We ran r2SCAN on silica [P3₁21, #152] (α-quartz-type, [0001] compressive loading, uniaxial stress conditions) (remark: on a k-mesh that may miss the band edges; past the first instability in r2SCAN) and found that its calculated energy gap E_g when compressively strained by 14% is 6.24 eV, its calculated energy gap E_g when compressively strained by 16% is 6.08 eV, its calculated energy gap E_g when compressively strained by 18% is 5.88 eV, its calculated energy gap E_g when compressively strained by 19% is 5.77 eV, its calculated energy gap E_g when compressively strained by 20% is 5.66 eV and its calculated energy gap E_g when compressively strained by 22% is 5.46 eV.

When the Si(NHSiH₃)₂F-NHSiH₃ + H2O reaction in aqueous solution (Si–N cleavage, silicon nitride cluster model) (in neat water with 3 additional explicit waters, associative route) is calculated with r²SCAN-D4/SMD//B3LYP-D4 (remark: this method missed its lab check; ωB97M-V's Si-N barriers are far below those from measured etch rates), the overall free-energy barrier ΔG‡ (25 °C, largest climb from the reactants or any earlier minimum) is 51.4 kJ mol⁻¹ and the lg(k/s⁻¹) per bond from Eyring theory in pure H2O at 25 °C is 3.8.

We ran ωB97X-D3(BJ) on the gas-phase ligand exchange TiCpCl3 + Si2H6 → TiHCpCl2 + SiH3SiH2Cl and found that its internuclear separation of the reacting Ti–Cl bond in the first reactant is 2.21 Å, its Mayer bond order of the first reactant's reacting titanium–chlorine bond is 1.14, its Ti Hirshfeld charge (first reactant) is 0.35 e, its reacting Si-H bond distance in reactant 2 is 1.49 Å, its Mayer bond order of the reacting Si-H bond in the second reactant is 0.95 and its q(Si) (Hirshfeld, reacting atom of reactant 2) is 0.2 e.

When an O atom (bonded to 4 Zn; 3.04 Å from the defect) at an O vacancy holding one H (charge +1; as H on metal; the missing O was bonded to 1 In and 3 Zn; nearest metals Zn at 1.6 Å, Zn at 2.3 Å, In at 2.3 Å, Zn at 2.9 Å and Zn at 3.6 Å) in amorphous In-Zn oxide (In:Zn = 1:2) is calculated with r2SCAN (remark: not checked against measurements; a learned potential made the glass; includes a lasting rearrangement of the glass; without the cell's charged background, about 0.2 eV higher per unit of positive charge; with the core hole its sign may differ), the O 1s XPS binding energy shift (initial-state approximation) referenced to the mean of all O sites in the defect-free film is -0.04 eV and the initial-state oxygen 1s core-electron binding energy minus that of the same atom without the defect is 0.12 eV.

When the removal of one surface atom as CH(g) on H-covered diamond(100) at 2.0 H atoms/nm², starting from the clean (2×1) symmetric-dimer surface (simulation cell with a 1.01 nm² cross-section parallel to the surface) is calculated with RPBE//r²SCAN+rVV10 (remark: not checked against measurements; an upper bound; its electronic state is in doubt; r2SCAN+rVV10's magnetism here may be an artefact), the lowest removal energy found among the sites, with any ligands supplied by the surface is 9.73 eV.

We ran r²SCAN+rVV10 on an unsupported 6-cation-layer ZrO₂ (100) slab cleaved from the centrosymmetric orthorhombic Pbcn phase (indexing cell: 5.0 × 5.6 × 5.2 Å, in-plane lattice: relaxed, reference area: as cut, surfaces: bare) (remark: this method missed its lab check; the Pbcn crystal isn't quite a minimum; the film left that phase as it relaxed, and what it became depends on the search) and found that its interlayer relaxation between cation layers 1 and 2 relative to the bulk (numbered from the surface with the higher vacuum level) is 1.4 %, its interlayer relaxation between cation layers 2 and 3 relative to the bulk (numbered from the surface with the higher vacuum level) is 8.0 %, its interlayer relaxation between cation layers 3 and 4 relative to the bulk (numbered from the surface with the higher vacuum level) is -5.7 %, its interlayer relaxation between cation layers 4 and 5 relative to the bulk (numbered from the surface with the higher vacuum level) is 8.4 % and its interlayer relaxation between cation layers 5 and 6 relative to the bulk (numbered from the surface with the higher vacuum level) is -8.3 %.

We ran ωB97M-V//ωB97X-D3(BJ) on the gas-phase dissociation SiMe3Cl → SiMe2Cl + CH3 (remark: not checked against measurements) and found that its BDE(0 K) is 4.04 eV.

We ran LC-ωPBE-D3(BJ)/SMD//B3LYP-D4 on the aqueous reaction HF + As(OH)2(OAs(OH)2) → AsF(OH)2 + As(OH)3 (undissociated molecules at 1 mol/L in pure water, no explicit solvent) (remark: checked against only a few measurements; the continuum hydrates HF too weakly) and found that its reaction free energy at 25 °C is -38.8 kJ mol⁻¹.

When Te-substituted ZrO₂ (monoclinic, P21/c) with a Te cation fraction of 12.5% (0 GPa, Zr₂₈Te₄O₆₄ quasirandom supercell, single configuration) is calculated with r²SCAN+rVV10, the mean Born charge of tellurium is 5.54 e, the mean Born charge of zirconium is 5.37 e and the mean Born charge of oxygen is -2.69 e.

We ran PBEsol on Pca2_1 Hf₀.₅Zr₀.₅O₂:(Y,Ti) with 12.5% Y and 6.25% Ti on the cation sublattice and 3.12% charge-compensating V_O on the O sublattice (0 GPa, Hf₁₃Zr₁₃Y₄Ti₂O₆₂ quasirandom supercell, single configuration) (remark: not checked against measurements; the polar phase is strongly distorted) and found that its orientationally averaged ε_∞ is 5.26.

We ran LAK on r²SCAN geometries on a Zn atom (bonded to 4 O; 3.22 Å from the defect) at an O vacancy (charge +2; the missing O was bonded to 2 In and 1 Zn; nearest metals Zn at 2.2 Å, In at 2.3 Å, In at 2.7 Å, Zn at 3.2 Å and In at 3.3 Å) in amorphous In-Ga-Zn-O (In:Ga:Zn = 5:1:3) (remark: such values missed their lab check; a learned potential made the glass) and found that its ⁶⁷Zn quadrupolar coupling constant C_Q is -17.8 MHz.

We ran HSE06 on an O atom (bonded to 1 H at 0.96 Å, 1 Si at 1.67 Å and 1 Hf at 2.23 Å; bonded to the added H; 1.6 Å into the amorphous SiO2 from the interface) at interstitial H (charge +1; 2.1 Å into the amorphous SiO2 from the interface) in a stack of a-HfO₂-coated a-SiO₂ (remark: one small model of the interface) and found that its IAO-derived net atomic charge q(O) in the ground state is -0.78 e.

We ran ωB97X-D3(BJ) on gaseous Al(acac)2⁻ (singlet, anion of: bis(acetylacetonato)aluminium) (remark: a ground state's spin is unsure) and found that its Al Hirshfeld charge is 0.64 e and its Hirshfeld charge on each acetylacetonato ligand is -0.82 e.

We ran rev-vdW-DF2//r²SCAN+rVV10 on the reaction HfCl4 → HfCl3* + Cl* at a full inhibitor layer of benzotriazole (bound by benzotriazole → C6H5N3*; 2.0 per nm²) on clean W(110) (cell footprint 1.48 nm²) (remark: not checked against measurements) and found that its energy of the transition state with respect to the separated reactants is -0.89 eV, its activation barrier from the adsorbed state is 0.27 eV, its shift of the transition-state energy by the inhibitor, inhibited less uninhibited surface, each at its best site is 1.73 eV and its final-state energy with products adsorbed, relative to reactants at infinite separation is -1.69 eV.

We ran LAK on r²SCAN geometries on an O atom (bonded to 1 Ga and 2 Zn; 2.83 Å from the defect) at an O vacancy holding one H (charge +1; as H on metal; the missing O was bonded to 3 Ga; nearest metals Ga at 1.7 Å, Ga at 1.8 Å, Ga at 2.2 Å, Ga at 3.5 Å and Ga at 3.5 Å) in gallium zinc oxide (amorphous, 5 Ga per 1 Zn) (remark: such values missed their lab check; a learned potential made the glass) and found that its ¹⁷O quadrupolar coupling constant C_Q is 4.34 MHz.

When *CH₃OH → *CH₂OH + *H on theta-CuAl₂(001) (Al-terminated) is calculated with rev-vdW-DF2, the stretched C-H bond length in the TS geometry (bond breaking) is 1.48 Å, the absolute value of the transition-state imaginary frequency, frozen slab is 1189 1/cm, the net Bader charge on the adsorbate in the activated complex is -1.01 e and the ZPE correction to the forward barrier is -0.19 eV.